| Compound | Case | Functional | Remark | log10 of the uptake rate ratio of Co(0001) to SiO₂ at 150 °C |
|---|---|---|---|---|
| bare Co(0001) versus amorphous SiO2 with 4.1 OH per nm² | initial uptake of tricarbonyl(trimethylenemethane)ruthenium after the inhibitor acetylacetone (enol) (100 Pa; a layer with a one-molecule gap in each cell wherever it stays), precursor at 10 Pa | transition-state theory on optB88-vdW//r2SCAN+rVV10 (no better than guessing on published processes) | r2SCAN+rVV10 missed its lab check on sticking probabilities; first steps on ideal surfaces, not a film's selectivity; one patch of a glass that a learned potential made; the reference surface relaxed to a lower form; the slab has a lower form; this approach missed its lab check on selectivity; uptake on Co(0001) may be too high | 4.6 |